Task: estimate the r2SCAN+rVV10 result for a rock-salt CaO supercell with 1 of its 16 Ca atoms replaced by Zn (fully optimized at 0 GPa, I4mm space group) (remark: not checked against measurements; functionals give different space groups).
Answer: average Ca–ligand bond length 2.377 Å, minimum first-shell bond length R_min of Ca 2.351 Å, effective number of nearest neighbors around Ca 6, greatest distance of any Ca atom from its ideal site 0.03 Å, average Zn–ligand bond length 2.306 Å and minimum first-shell bond length R_min of Zn 2.284 Å

Q: What does r2SCAN+rVV10 give for perovskite CaTiO3:Pb (4 Pb_Ca per 8 f.u.) (SG P42mc, 1 SQS cell, unstressed) (remark: not checked against measurements; functionals give different forms of the perovskite cell; one mode may be slightly unstable)?
A: The average Ca–ligand bond length is 2.509 Å, the minimum first-shell bond length R_min of Ca is 2.350 Å, the effective number of nearest neighbors around Ca is 8.1, the greatest distance of any Ca atom from its ideal site is 0.71 Å, the average Pb–ligand bond length is 2.583 Å and the minimum first-shell bond length R_min of Pb is 2.398 Å.